Simulation summary

Crystal	Symmetry	System	Method	Remark	Result
Mo3Si	No. 223	off-center substitutional F at the Si site	RPBE	not checked against measurements	ΔEf relative to the most stable F site (Mo-rich limit set by E_f = 0 for a native defect) 0.00 eV; ΔEf relative to the most stable F site (Si-rich limit set by E_f = 0 for a native defect) 2.82 eV; formation energy relative to the most stable F site, at the midpoint of the chemical potential range 1.09 eV
Ag	No. 225	substitutional F atom (FAg)	r2SCAN meta-GGA	not checked against measurements	site energy of F relative to its most favourable site, E_f − E_f,min 0.00 eV
CuAl	C2/m	off-center F on Al's site, the 2d Al site, cell with β = 125°	DFT (PBEsol)	not checked against measurements	ΔEf relative to the most stable F site (Cu-rich limit set by E_f = 0 for a native defect) 0.82 eV; ΔEf relative to the most stable F site (Al-rich limit set by E_f = 0 for a native defect) 1.75 eV; formation energy relative to the most stable F site, at the midpoint of the chemical potential range 1.28 eV
Ir	No. 225	substitutional F atom (FIr)	r2SCAN meta-GGA	not checked against measurements; may not be converged with the cell's size	site energy of F relative to its most favourable site, E_f − E_f,min 0.00 eV
Nb	Im-3m	off-center F on Nb's site	RPBE	not checked against measurements	site energy of F relative to its most favourable site, E_f − E_f,min 0.98 eV
Ru2Al3	No. 139	interstitial F (F_i)	RPBE	not checked against measurements	ΔEf relative to the most stable F site (Ru-rich limit set by E_f = 0 for a native defect) 0.18 eV; ΔEf relative to the most stable F site (Al-rich limit set by E_f = 0 for a native defect) 2.03 eV; formation energy relative to the most stable F site, at the midpoint of the chemical potential range 0.99 eV
Al3Sc	No. 221	off-center substitutional F at the Al site	RPBE	not checked against measurements	ΔEf relative to the most stable F site (Al-rich limit set by E_f = 0 for a native defect) 1.15 eV; ΔEf relative to the most stable F site (Sc-rich limit set by E_f = 0 for a native defect) 0.00 eV; formation energy relative to the most stable F site, at the midpoint of the chemical potential range 0.00 eV
Ni2Si	No. 62	off-center substitutional F at the Ni site, 4c nickel site, first neighbor a silicon atom 2.29 Å away	DFT (PBEsol)	not checked against measurements	ΔEf relative to the most stable F site (Ni-rich limit set by E_f = 0 for a native defect) 0.70 eV; ΔEf relative to the most stable F site (Si-rich limit set by E_f = 0 for a native defect) 0.00 eV; formation energy relative to the most stable F site, at the midpoint of the chemical potential range 0.00 eV
NiSi2	No. 225	off-center substitutional F at the Si site	r2SCAN meta-GGA	not checked against measurements; the real crystal may never be dilute in its defects	ΔEf relative to the most stable F site (Ni-rich limit set by E_f = 0 for a native defect) 0.00 eV; ΔEf relative to the most stable F site (Si-rich limit set by E_f = 0 for a native defect) 0.64 eV; formation energy relative to the most stable F site, at the midpoint of the chemical potential range 0.00 eV
RuAl	No. 221	F at the Al position (FAl)	DFT (PBEsol)	not checked against measurements	ΔEf relative to the most stable F site (Ru-rich limit set by E_f = 0 for a native defect) 1.36 eV; ΔEf relative to the most stable F site (Al-rich limit set by E_f = 0 for a native defect) 3.63 eV; formation energy relative to the most stable F site, at the midpoint of the chemical potential range 2.50 eV
ZrSi2	No. 63	interstitial F (F_i)	DFT (PBEsol)	not checked against measurements; a host atom left its site as it relaxed	ΔEf relative to the most stable F site (Zr-rich limit set by E_f = 0 for a native defect) 1.96 eV; ΔEf relative to the most stable F site (Si-rich limit set by E_f = 0 for a native defect) 1.48 eV; formation energy relative to the most stable F site, at the midpoint of the chemical potential range 1.05 eV
Al3Ti	No. 139	F at the Al position (FAl), Al 2b site, D0_22 structure	r2SCAN meta-GGA	not checked against measurements	ΔEf relative to the most stable F site (Al-rich limit set by E_f = 0 for a native defect) 1.99 eV; ΔEf relative to the most stable F site (Ti-rich limit set by E_f = 0 for a native defect) 0.23 eV; formation energy relative to the most stable F site, at the midpoint of the chemical potential range 0.67 eV
WSi2	No. 139	off-center substitutional F at the W site	RPBE	not checked against measurements	ΔEf relative to the most stable F site (W-rich limit set by E_f = 0 for a native defect) 4.45 eV; ΔEf relative to the most stable F site (Si-rich limit set by E_f = 0 for a native defect) 0.00 eV; formation energy relative to the most stable F site, at the midpoint of the chemical potential range 0.81 eV
TiSi2	No. 63	interstitial F (F_i)	DFT (PBEsol)	not checked against measurements	ΔEf relative to the most stable F site (Ti-rich limit set by E_f = 0 for a native defect) 2.14 eV; ΔEf relative to the most stable F site (Si-rich limit set by E_f = 0 for a native defect) 2.00 eV; formation energy relative to the most stable F site, at the midpoint of the chemical potential range 1.51 eV
CoSi	No. 198	off-center substitutional F at the Co site	DFT (PBEsol)	not checked against measurements	ΔEf relative to the most stable F site (Co-rich limit set by E_f = 0 for a native defect) 1.15 eV; ΔEf relative to the most stable F site (Si-rich limit set by E_f = 0 for a native defect) 0.00 eV; formation energy relative to the most stable F site, at the midpoint of the chemical potential range 0.00 eV
VSi2	No. 180	off-center substitutional F at the V site	DFT (PBEsol)	not checked against measurements	ΔEf relative to the most stable F site (V-rich limit set by E_f = 0 for a native defect) 2.34 eV; ΔEf relative to the most stable F site (Si-rich limit set by E_f = 0 for a native defect) 0.00 eV; formation energy relative to the most stable F site, at the midpoint of the chemical potential range 0.00 eV